First-principles data

Q: What does r2SCAN give for La3Ag3Al2 (space group P4/mmm)?
A: The ρ_calc is 6.62 g/cm³, the decomposition energy (negative if stable) is 144 meV/atom, the cohesive energy of the solid is 3.70 eV per atom and the total DOS at the Fermi energy is 0.41 per eV per atom.

Task: estimate the r2SCAN result for Gd2 La6 O11 (space group P6_3/mmc).
Answer: ρ_calc 6.64 g/cm³, decomposition energy (negative if stable) 37 meV/atom and cohesive energy of the solid 6.84 eV per atom

Task: estimate the r2SCAN+rVV10 result for Cs2 Hg1 S1 (space group Fm-3m).
Answer: mean atomic volume 36 Å3/atom

Task: estimate the r2SCAN result for N3 V1 W1 (space group P2_12_12).
Answer: mean atomic volume 10 Å3/atom